Compound, Space group, System, Theory, Substitution energy E_sub [eV]
Ni2SnSb (nickel tin antimonide), No. 59, "As replacing Sb (AsSb), 1 of 8 replaced", PET-OMat-S (machine-learned potential), 0.05
Sc2SbBi, No. 194, "Cd replacing Sc (CdSc), 1 of 16 replaced", GGA-PBEsol, 2.53
high-pressure clinoenstatite (magnesium metasilicate), -, "Pb replacing Si (PbSi), 1 of 8 replaced", SevenNet-0 (machine-learned potential), 7.32
K2YScTe4, P2/m, "Br substituting for Te (next to 3 K, 1 Sc and 2 Y), 1 in 16", r²SCAN, -0.16